Computed values

We ran r2SCAN on As1 P4 S3 Y8 (space group R-3m) and found that its permittivity at 633 nm (ε1) is 5.6 and its permittivity at 633 nm (ε2) is 1.8. When Br1 C1 Gd2 (space group P63/mmc) is calculated with r2SCAN, the permittivity at 633 nm (ε1) is 4.9 and the permittivity at 633 nm (ε2) is 4.2. We ran r2SCAN on Ge6 La4 Mg7 (space group C2/m) and found that its permittivity at 633 nm (ε1) is 8.8 and its permittivity at 633 nm (ε2) is 21. When Pd3GaBi2 (space group Cmc21) is calculated with r2SCAN, the permittivity at 633 nm (ε1) is -9.1 and the permittivity at 633 nm (ε2) is 20. We ran r²SCAN+rVV10 on Ag1 Mg1 Se4 Sn1 (space group Imma) and found that its permittivity at 633 nm (ε1) is 3.5 and its permittivity at 633 nm (ε2) is 3.5. When Dy1 Ge2 Ni1 (space group Immm) is calculated with r2SCAN, the permittivity at 633 nm (ε1) is 4.3 and the permittivity at 633 nm (ε2) is 19. We ran r2SCAN on La3 N1 Pt1 (space group Pnma) and found that its permittivity at 633 nm (ε1) is -3.0 and its permittivity at 633 nm (ε2) is 12. We ran r2SCAN on Y2MgCu9 (space group R-3m) and found that its permittivity at 633 nm (ε1) is -10 and its permittivity at 633 nm (ε2) is 16. We ran r2SCAN on Bi2 Rh3 Sn1 (space group Cmcm) and found that its permittivity at 633 nm (ε1) is -6.2 and its permittivity at 633 nm (ε2) is 13. We ran r2SCAN on Ca2 Cu3 Ge1 (space group P63/mmc) and found that its permittivity at 633 nm (ε1) is -2.6 and its permittivity at 633 nm (ε2) is 15. When I1 S8 Ta2 (space group I422) is calculated with r²SCAN+rVV10, the permittivity at 633 nm (ε1) is 10 and the permittivity at 633 nm (ε2) is 2.0. We ran r2SCAN on Pd1 Pt3 Sc2 Si4 (space group P-4m2) and found that its permittivity at 633 nm (ε1) is 1.8 and its permittivity at 633 nm (ε2) is 13. When Cu3 Sc1 (space group Pm-3n) is calculated with r2SCAN, the permittivity at 633 nm (ε1) is 3.3 and the permittivity at 633 nm (ε2) is 48. We ran r2SCAN on Au6GaSn (space group R-3) and found that its permittivity at 633 nm (ε1) is -14 and its permittivity at 633 nm (ε2) is 23. When SrMgCuSn2 (space group I-4m2) is calculated with r2SCAN, the permittivity at 633 nm (ε1) is 4.4 and the permittivity at 633 nm (ε2) is 16. When Au1 Hf1 Zr1 (space group P4/mmm) is calculated with r2SCAN, the permittivity at 633 nm (ε1) is 3.5 and the permittivity at 633 nm (ε2) is 22. We ran r2SCAN on Zr2IrAl8 (space group P4/mmm) and found that its permittivity at 633 nm (ε1) is 1.4 and its permittivity at 633 nm (ε2) is 19. When Li1 P2 Pd1 Sr1 (space group I-4m2) is calculated with r2SCAN, the permittivity at 633 nm (ε1) is 6.1 and the permittivity at 633 nm (ε2) is 8.5. We ran r2SCAN on Ba1 Ni2 Rh1 (space group Pmmn) and found that its permittivity at 633 nm (ε1) is -2.1 and its permittivity at 633 nm (ε2) is 14. When Ca1 La1 Zn10 (space group Pmmm) is calculated with r2SCAN, the permittivity at 633 nm (ε1) is -4.2 and the permittivity at 633 nm (ε2) is 25. We ran r2SCAN on Al1 Ca1 Pd1 Si2 (space group I-4m2) and found that its permittivity at 633 nm (ε1) is 5.6 and its permittivity at 633 nm (ε2) is 18. We ran r2SCAN on Ge2 Nd2 Zn15 (space group R-3m) and found that its permittivity at 633 nm (ε1) is -1.4 and its permittivity at 633 nm (ε2) is 29. We ran r2SCAN on YCo2SnC (space group Cmcm) and found that its permittivity at 633 nm (ε1) is 0.98 and its permittivity at 633 nm (ε2) is 19. When Cu1 Pt5 (space group Cmmm) is calculated with r2SCAN, the permittivity at 633 nm (ε1) is -22 and the permittivity at 633 nm (ε2) is 24.